First-principles data

According to r2SCAN+SOC, Cs3YAc2O6 (C2/m) has a magnitude of the valence-band spin splitting of 0.00 meV, a linear-in-k valence-band spin-splitting parameter of 0.00 eV Å, a magnitude of the conduction-band spin splitting of 0.00 meV and a spin-splitting coefficient αCB of 0.00 eV Å.